{"compound": "β-Si3N4(10-10) with 4.5 NH2 and 4.5 NH per nm²", "system": "surface N atom (bonded to 2 H, and to O of the adsorbate; donating an H bond to N; 0.5 Å above the adsorbate-free surface's top heavy atom) beside reacted atomic O (turned into H2NO (with NH2 from the slab, on Si)), coverage 0.76 per nm²", "method": "r²SCAN on r²SCAN+rVV10 geometries", "remark": "other products may be lower", "ground-state Bader charge of N [e]": -0.63}